DFT results

r²SCAN+D3(BJ)-ATM predicts that the (10-11) surface of La2Pd6Sn (P-3m1) (7.7 Å film) has a surface energy σ of 1.30 J m-2.
DFT (r2SCAN) predicts that the (001) surface of YP5 (P21/m) (10.3 Å film) has a surface energy σ of 1.57 J m-2.
DFT (r2SCAN) predicts that the (110) surface of Ru4FeGa5 (P4/mmm) (6.3 Å film) (remark: doubtful) has a surface energy σ of 1.62 J m-2.
DFT (PBEsol) gives the (10-10) surface of Be2Ru (P63/mmc) (3.7 Å film) a surface energy σ of 3.21 J m-2.
DFT (r2SCAN) gives the (010) surface of CuSnSbSe3 (P21/m) (4.0 Å film) (remark: doubtful: it includes the strain energy of another functional's geometry) a surface energy σ of 0.17 J m-2.
When Ag (Fm-3m) is measured, the mean surface energy is 1.14 J/m² (crystal-vapour). EAM (force field) predicts that the (10-11) surface of hcp Ag (P63/mmc) (4.4 Å film) has a surface energy σ of 0.67 J m-2.
DFT (r2SCAN) predicts that the (100) surface of Li2BaSiTe4 (I-42m) (3.7 Å film) has a surface energy σ of 0.33 J m-2.
DFT (r2SCAN) predicts that the (101) surface of Pt5Zn4Ga (P4/mmm) (8.4 Å film) (remark: doubtful: the cells may differ in a second way, such as a distortion that only some of them made, so their differences needn't come from the stated change) has a surface energy σ of 1.61 J m-2.